Q: What does DFT-PBEsol give for a film with its surfaces parallel to the (110) planes of PbSbO$_2$I (thickness: approx. 11 Å, indexing: ordered cell, substitution: Br for outermost I)?
A: The ionisation energy is 5.86 eV.